Simulation summary

rhombohedral ZrTaNbVC4 (R3m) by DFT-PBEsol (remark: without LO-TO splitting) → maximum zone-center phonon frequency (no LO-TO splitting) 687 cm^-1
monoclinic InGaNSb (Cm) by optB86b-vdW (remark: doubtful) → DOS near EF (about ±0.2 eV) 0.256 states/eV per atom
trigonal TiSiC2 (P3m1), with the lattice vectors of TaSiC2 by DFT-r2SCAN → mean nearest-neighbour (NN) spacing 1.860 Å, mean distance between the Ti site and its first-shell neighbors 2.256 Å
trigonal Sn2Si3C4Ge (P3m1), biaxial ε∥ = -1.5%, (0001) plane by DFT (LDA) → DOS near EF (about ±0.2 eV) 0.147 states/eV per atom